Task: estimate the r²SCAN+rVV10 result for La2Os4Be4I (I4/mmm, no. 139).
Answer: E_form -0.34 eV/atom